When the Ni-doped (101̄1)[12̄10] symmetric tilt grain boundary in hcp Ru (on Ru sites, solute coverage 7.6 atoms/nm²) is calculated with r2SCAN meta-GGA, the nearest-neighbor Ni-Ru distance (shortest) is 2.45 Å, the minimum Ni-Ni internuclear distance is 2.70 Å, the Bader-analysis charge state of the nickel solute (negative = electrons gained) is 0.00 e and the solute-induced expansion normal to the boundary (relative to the clean boundary) is -0.22 Å.